DFT (PBE) predicts that EuCuBeSi2 (No. 129) has a formation energy of -0.39 eV/atom.
r2SCAN meta-GGA predicts that CaTh3O6 (No. 166) has a formation energy of -3.73 eV/atom.
r2SCAN+rVV10 gives NaHg2O2Cl (No. 66) a formation energy of -0.99 eV/atom.
HSEsol gives NaBeAs (Pnma) a formation energy of -0.40 eV/atom.
rev-vdW-DF2 predicts that TlSO3Cl (No. 11) has a formation energy of -1.17 eV/atom.
r2SCAN meta-GGA predicts that Na3VO4 (sodium orthovanadate) (No. 215) has a formation energy of -2.30 eV/atom. In experiments on Na3VO4 (phase not stated), the formation enthalpy is -420.2 kcal/mol (298 K).
r2SCAN+D4 gives CPNBr2 (No. 4) a formation energy of 0.10 eV/atom.
r2SCAN meta-GGA predicts that BeAs2O6 (No. 121) has a formation energy of -1.61 eV/atom.
r2SCAN meta-GGA predicts that Sc2AlSiB2C2 (No. 156) has a formation energy of -0.47 eV/atom.
r2SCAN meta-GGA predicts that LaPt3As (No. 129) has a formation energy of -1.00 eV/atom.
r2SCAN+rVV10 gives CrSe2 (chromium diselenide) (No. 164) a formation energy of -0.65 eV/atom.
r2SCAN meta-GGA gives KCrN2H2 (No. 166) a formation energy of -0.24 eV/atom.
r2SCAN+D4 predicts that HfONH (No. 62) has a formation energy of -2.10 eV/atom.
r2SCAN meta-GGA predicts that Th2Zn17-type Y2Fe17 has a formation energy of 0.00 eV/atom.
HSEsol gives CuSiB6 (No. 41) a formation energy of 0.00 eV/atom.
r2SCAN+D4 predicts that IrW2Te4I3 (No. 149) has a formation energy of -0.12 eV/atom.